* (10-10)-oriented trigonal BaY2S3 surface (P-3m1), 3.4 Å film: DFT-r2SCAN N(E) within ~0.2 eV of E_F 0.826 states/eV per atom
* (10-11)-oriented rhombohedral FeNi6 surface (R-3), 12.3 Å film: DFT-PBEsol N(E) within ~0.2 eV of E_F 1.249 states/eV per atom, degree of spin polarisation around E_F -73.45 %, largest local magnetic moment (spin contribution) 2.792 μB